[BLYP] Cd4SeTe2S (space group #6) (remark: doubtful: it includes the strain energy of another functional's geometry): energy of mixing from Cd4SeTe3 and Cd4SeS3 in the Amm2 structure = 26.27 meV/atom